Computed values

At the PBEsol level, SnGe3Si2N8 in Pm (ε_[100] = -1.5%, uniaxial) shows a lattice constant a of 7.789 Å, a lattice constant b of 3.077 Å, a lattice constant c of 8.043 Å, a density of 4.935 g/cm³, a mean distance to the nearest neighbour of 1.797 Å and a shortest distance from Si to its first shell of neighbours of 1.705 Å.
At the PBEsol level, ZnCdO2 in P4/mmm (at 12 GPa) shows a lattice constant a of 3.137 Å, a lattice constant c of 4.425 Å, a density of 8.002 g/cm³, a mean distance to the nearest neighbour of 2.212 Å, a shortest distance from O to its first shell of neighbours of 2.212 Å and a longest distance from O to its first shell of neighbours of 2.218 Å.